Calculated properties

Within HSE12+SOC, MoIr5Al4 (P4/mmm) is found to have an average volume per atom of 13.5 Å³/atom.